DFT results

## ordered Cd0.875Zn0.125S (P3m1)
GLLB-SC results
computed E_gap: 2.49 eV

## Na2AgI3 (P-3m1), +1.6% (0001) biaxial strain, out-of-plane dimension fixed
GGA-PBEsol results
computed Eg^dir: 2.300 eV

## TeMoO6 (P4mm), same cell size and shape as WMoO6
GGA-PBEsol results
mean distance to the closest neighbouring atom: 1.851 Å
⟨d⟩ from the Te site to its 5 NNs: 1.910 Å

## MoCo2 (Fd-3m), -0.75% axial strain in the [001] direction
DFT-LDA results
remark: doubtful
volume: 11.3 Å3/atom

## Li2NbBiO6 (R3)
MACE-MPA-0 (machine-learned potential) results
lowest Γ-point phonon frequency excluding acoustic modes (imaginary reported as negative): 101.5 1/cm

## LaNdO3 (P3m1), (0001) in-plane biaxial strain of +0.5%
GGA-PBE results
volume: 16.1 Å3/atom

## CoSbH3 (Cmcm)
DFT-LDA results
N(E) within ~0.2 eV of EF: 0.149 states/eV per atom

## Bi2Sb4Se2Te7 (Cm), +1.5% biaxial strain in the (100) plane
PBE+D3(BJ) results
strain energy per atom: 3.170 meV atom⁻¹
mean in-plane normal stress in the tension-positive convention: 1.040 GPa